Computed values

Lu2VCrO6 (space group P4/mmm) by DFT (PBE) -> net magnetization 0.4 μB/atom